DFT results

Calculations on the aqueous cleavage of the B-O bond of B(OH)2-OPO(OH)2 (a cluster model of borophosphosilicate glass) by water (helped by H3PO4) (3 further explicit waters, etchant at 1 mol/L, associative path) with B3LYP-D4/C-PCM (remark: this method missed its lab check) yield a ΔG(lower → upper point) at T = 25 °C using the barrier-determining pair from ωB97M-V of 28.4 kJ/mol.

With HSE06 hybrid DFT, we obtain for a Mn-on-Ga substitution in IGZO (InGaZnO4) (P2/m) (Ga and Zn ordered in rows, charge 0, spin 2, about Cs symmetry, nucleus: In with 6 O at 2.14 to 2.25 Å, 3.63 Å from the atom with the most spin, mean of 2 alike) a Voronoi atomic spin population ρ of 0.003 electrons, a Ns↑ − Ns↓ in the atom's PAW sphere of 0.001 electrons and a site-projected net spin of p character (PAW sphere) of 0.002 electrons.